First-principles data

Crystal, Space group, Case, Theory, Result
AgCuF₄ (silver copper fluoride), P1̄, -, r2SCAN+U, theoretical Eg 0.99 eV
hafnium pentatelluride, Cmcm, -, DFT-r2SCAN, magnetic moment 0.00 Bohr magnetons per atom
CaLaHOCl₂, P4/nmm, -, DFT-HSE06, theoretical Eg 5.08 eV
Mo3Sb5Te2, I4/mmm, -, r2SCAN+rVV10, bulk modulus B0 121 GPa
HfGeC₆, P6₃mc, -, TASK, theoretical smallest vertical gap minus fundamental gap at the TASK level 0.02 eV
Lu2Ni2O7, Fd-3m, -, r2SCAN+U, bulk modulus B0 219 GPa
CsNbWTe₄ (cesium niobium tungsten telluride), Pbcm, temperature: 300, Boltzmann equation in r2SCAN, "κl,avg (300 K, phonon BTE, r2SCAN) 1.92 W m-1 K-1; κ_lat along the lowest-conductivity axis (T = 300 K, BTE, r²SCAN) 0.50 W m-1 K-1; κph anisotropy ratio (max/min, 300 K, r2SCAN-BTE) 5.30; ⟨Γ/ω⟩ (phonon BTE, r2SCAN, 300 K) 0.97 %; fractional contribution of intermode tunnelling to κph at T = 300 K from the phonon Boltzmann equation in r2SCAN 3.09 %"
Te₃S, P3₁21, -, DFT-HSE06, theoretical minimum direct band gap 1.23 eV
TiSnO4, Pnc2, "gap: HSE06, wavelength: 589, thickness: 500", "r2SCAN with independent particles and HSE06's gap, at long wavelengths", static refractive index in the independent-particle approximation 2.14; zero-frequency birefringence at the independent-particle level 0.091
calcium metaborate, C2/c, temperature: 300, DFT-HSE06, "BTE-calculated κ_latt in the direction of easiest heat flow at 300 K (DFT-HSE06) 8.76 W m-1 K-1; HSE06-BTE average κ_lat at 300 K with no isotope scattering 5.15 W m-1 K-1; 4ph share of the total scattering rate of heat-carrying phonons at 300 K (HSE06 phonon BTE) 21.7 %; Λ50 at 300 K (phonon BTE, HSE06) 6.4 nm; phonon thermal conductivity along a at 300 K from the BTE with HSE06 force constants 3.34 W m-1 K-1; κL along b at 300 K (BTE, HSE06) 8.76 W m-1 K-1"
Ca3AuN, Pm-3m, -, DFT-PBEsol, magnetic moment 0.00 Bohr magnetons per atom
ordered PaSn₂.₅Ge₀.₅, P4/mmm, -, DFT-r2SCAN, volume 24.0 Å3/atom
HgWSe₂ (mercury tungsten selenide), P6̄m2, temperature: 300, Boltzmann equation in r2SCAN+rVV10, "⟨Γ/ω⟩ (phonon BTE, r2SCAN, 300 K) 14.31 %"
SnGe2O6, P42/mnm, -, DFT-r2SCAN, volume 10.2 Å3/atom
Cs₂CdCoO₄ (cesium cadmium cobalt oxide), I4̄, -, r2SCAN+U, bulk modulus B0 49 GPa
Ir-Sn compound IrSn, P6̄2m, (202̄1) surface plane, DFT-r2SCAN, electron work function 4.75 eV